Simulation summary

According to PBEsol on r2SCAN geometries, H on O's site (1.8 Å into the monoclinic HfO2(010) from the electrode's outer plane; nearest its centre are H at 0.0 Å, Mo at 1.8 Å and Hf at 2.0 Å) in a stack of monoclinic-phase HfO2(010) between two Mo(110) electrodes (remark: atoms' shifts narrowly missed their lab check; one small model of the interface; atoms move off their sites) has an initial-state Mo 3d binding-energy shift caused by the defect (one atom 1.8 Å from the defect's centre) of 0.10 eV, an initial-state Hf 4f binding-energy shift caused by the defect (one atom 2.0 Å from the defect's centre) of -0.08 eV, an initial-state Hf 4f binding-energy shift caused by the defect (one atom 2.1 Å from the defect's centre) of -0.12 eV, an initial-state O 1s binding-energy shift caused by the defect (one atom 2.4 Å from the defect's centre) of -0.11 eV, an initial-state O 1s binding-energy shift caused by the defect (one atom 2.5 Å from the defect's centre) of -0.09 eV and an initial-state O 1s binding-energy shift caused by the defect (one atom 2.8 Å from the defect's centre) of 0.02 eV.
According to PBEsol on r2SCAN geometries, interstitial F (1.7 Å into the amorphous SiO2 from the electrode's outer plane; nearest its centre are F at 0.0 Å, Mo at 2.1 Å and Mo at 2.1 Å) in a stack of amorphous SiO2 between Mo(110) electrodes with 1.8 more O per nm² (remark: atoms' shifts narrowly missed their lab check; one small model of the interface; the stack has a lower, rebuilt form) has an initial-state Mo 3d binding-energy shift caused by the defect (one atom 3.3 Å from the defect's centre) of 0.00 eV, an initial-state Si 2p binding-energy shift caused by the defect (one atom 3.3 Å from the defect's centre) of -0.03 eV, an initial-state O 1s binding-energy shift caused by the defect (mean over 2 atoms 3.4 Å from the defect's centre) of -0.05 eV, an initial-state Mo 3d binding-energy shift caused by the defect (one atom 3.5 Å from the defect's centre) of 0.01 eV, an initial-state O 1s binding-energy shift caused by the defect (one atom 3.7 Å from the defect's centre) of -0.03 eV and an initial-state Si 2p binding-energy shift caused by the defect (mean over 2 atoms 3.8 Å from the defect's centre) of -0.01 eV.